Simulation summary

compound & symmetry & case & functional & remark & formation energy [eV] \\
\hline
Ga$_6$Al$_2$N$_3$As$_5$ & P1 & As$_{i}^{0}$ center, pure-element reservoirs, 32-atom supercell & PET-OMat-S (machine-learned potential) & - & 2.3 \\
In$_2$GaAlAs$_4$ & R3m & Ga$_{Al}^{0}$ center, pure-element reservoirs, 32-atom supercell & MACE-MPA-0 (machine-learned potential) & - & 0.2 \\
Cd$_5$ZnSe$_2$Te$_4$ & P3m1 & V$_{Se}^{0}$ center (site 1 of 2), pure-element reservoirs, 48-atom supercell & r2SCAN & - & 3.0 \\
MgIr$_3$ & I4/mmm & H$_{i}^{0}$ center, 32-atom simulation cell, Ir-rich chemical potentials & AM05 & doubtful: it includes the strain energy of another functional's geometry & 0.2 \\
Sr$_3$ScTi$_2$O$_9$ & P$\bar{3}$m1 & V$_{Sr}^{0}$ center (site 2 of 2), pure-element reservoirs, 30-atom supercell & r2SCAN & - & 9.9 \\
rubidium hexatitanate (Rb$_2$Ti$_6$O$_{13}$) & C2/m & V$_{O}^{0}$ center (site 6 of 7), pure-element reservoirs, 42-atom supercell & HSE06 & - & 5.5 \\
CsYIn$_2$Br$_6$ & R3 & V$_{In}^{0}$ center (site 2 of 2), pure-element reservoirs, 30-atom supercell & MACE-MPA-0+D3(BJ) (machine-learned potential) & - & 0.1 \\
Sc$_3$ZnO & P6$_3$/m & C$_{i}^{0}$ center, pure-element reservoirs, 30-atom supercell & MACE-MPA-0 (machine-learned potential) & - & -0.1 \\
HfTiPtS$_6$ & P3m1 & Pt$_{i}^{0}$ center, pure-element reservoirs, 36-atom supercell & r²SCAN+D3(BJ) & - & 0.6 \\
CaB$_2$H$_8$ & P4$_2$/m & V$_{Ca}^{0}$ center, pure-element reservoirs, 44-atom supercell & HSE06 & doubtful: it includes the strain energy of another functional's geometry & 9.0 \\
B$_6$P$_2$AsSb$_3$ & P3m1 & B$_{Sb}^{0}$ center (site 2 of 3), pure-element reservoirs, 48-atom supercell & r2SCAN & - & 1.5 \\
Hf$_6$BGe$_2$ & P31m & V$_{Hf}^{0}$ center (11-fold site), pure-element reservoirs, 27-atom supercell & SCAN+rVV10 & doubtful: it includes the strain energy of another functional's geometry & 3.9 \\
scandium(III) selenide (Sc$_2$Se$_3$) & C2/c & Se$_{i}^{0}$ center, 30-atom simulation cell, Se-rich chemical potentials & SCAN+rVV10 & doubtful: it includes the strain energy of another functional's geometry & 1.3 \\
ordered PbSe$_{0.75}$Te$_{0.25}$ & C2/m & Se$_{Pb}^{0}$ center (site 5 of 5), pure-element reservoirs, 32-atom supercell & HSE06 & - & 2.0 \\
ordered MoS$_{1.5}$Te$_{0.5}$ & P2/m & S$_{i}^{0}$ center, pure-element reservoirs, 24-atom supercell & optB86b-vdW & doubtful: it includes the strain energy of another functional's geometry & 1.0 \\
BaCu$_3$S$_3$ & R$\bar{3}$ & S$_{Cu}^{0}$ center, pure-element reservoirs, 28-atom supercell & PET-OMAD-S (machine-learned potential) & - & 1.6 \\